Q: What does GGA-PBEsol give for Lu substituting for W (Lu_W) in hexagonal Rh3W [P6_3/mmc, No. 194] (sublattice concentration 1/6)?
A: The DOS within ~0.4 eV of E_F is 0.667 states/eV per atom.